Computed values

MgB2S4 [I4/m], neutral magnesium monovacancy (VMg), 56-atom cell | DFT-LDA (remark: doubtful) | net spin magnetic moment per cell: 0.410 μB | largest on-site spin moment: 0.061 μB
CsKCd2Sb2 [P-3m1], cadmium-site silver (AgCd), 1 in 8 | DFT (PBEsol) (remark: doubtful) | net spin magnetic moment per cell: 0.288 μB | largest on-site spin moment: 0.031 μB
B3PAsSb [Cm], neutral Sb vacancy, 36-atom cell | r2SCAN meta-GGA | net spin magnetic moment per cell: 1 μB | largest on-site spin moment: 0.296 μB
HfCo2Al [Fm-3m], neutral cobalt-on-aluminum antisite defect (CoAl), 32-atom cell | r2SCAN meta-GGA (remark: doubtful) | net spin magnetic moment per cell: 10.89 μB
CsH2I [Pmmn], Te substituting for I, 1 in 8 | PBEsol+D3(BJ) | net spin magnetic moment per cell: 1 μB | largest on-site spin moment: 0.423 μB
silicon phosphide (SiP), silicon-site aluminum (AlSi) in a sheet, 1 in 32 | r2SCAN meta-GGA | net spin magnetic moment per cell: 1 μB | largest on-site spin moment: 0.079 μB
Bi3GaO6 [P2_1/c], oxygen-site nitrogen (NO) (site 2 of 3), 1 in 24 | DFT (PBEsol) | net spin magnetic moment per cell: 1 μB | largest on-site spin moment: 0.403 μB
In3GaTeSe3 [Pmn21], neutral Ga-on-Se antisite (site 3 of 3), 32-atom cell | HSE06+D3(BJ) (remark: doubtful) | net spin magnetic moment per cell: 1 μB
YMoN3 [C2/c], V substituting for Mo, 1 in 8 | WC | net spin magnetic moment per cell: 0.995 μB | largest on-site spin moment: 0.544 μB
B20 RuGe [P213], Te substituting for Ge, 1 in 16 | WC (remark: doubtful) | net spin magnetic moment per cell: 0.185 μB | largest on-site spin moment: 0.017 μB
lead diselenide (PbSe2) [I4/mcm], selenium-site carbon (CSe), 6.25% C | r2SCAN meta-GGA | net spin magnetic moment per cell: 1.926 μB | largest on-site spin moment: 0.534 μB
Sb2AsS2 [C2/m], antimony-site manganese (MnSb) (3-fold site), 1 in 12 | r²SCAN+D3(BJ) | net spin magnetic moment per cell: 4.001 μB | largest on-site spin moment: 4.081 μB
K5AuBi2 [R-3m], neutral gold-on-bismuth antisite defect (AuBi), 32-atom cell | DFT (PBEsol) (remark: doubtful: the moment doesn't fit the electron count, so bands are partly filled on this k-mesh) | net spin magnetic moment per cell: 1.606 μB | largest on-site spin moment: 0.087 μB
Mn3WO6 [R-3], tungsten-site tantalum (TaW) (site 1 of 2), 1 in 4 | r²SCAN+rVV10 (remark: not the ground state) | net spin magnetic moment per cell: 59 μB | largest on-site spin moment: 4.443 μB
anti-Ruddlesden–Popper Ca4Bi2O, neutral calcium monovacancy (VCa) (10-fold site), 35-atom cell | r²SCAN+D3(BJ)-ATM (remark: doubtful: the moment doesn't fit the electron count, so bands are partly filled on this k-mesh) | net spin magnetic moment per cell: 0.506 μB | largest on-site spin moment: 0.052 μB
InSbSe3, indium-site lead (PbIn) in a sheet, 25% Pb | r2SCAN meta-GGA (remark: doubtful: the moment doesn't fit the electron count, so bands are partly filled on this k-mesh) | net spin magnetic moment per cell: 0.778 μB | largest on-site spin moment: 0.095 μB